Calculated properties

We ran GGA-PBEsol on a neutral aluminum-on-boron antisite defect in AlBSb<sub>2</sub> [R3m, No. 160] (28-atom host supercell) and found that its electronic density of states near the Fermi level (within about 0.4 eV) is 0.094 states/eV per atom.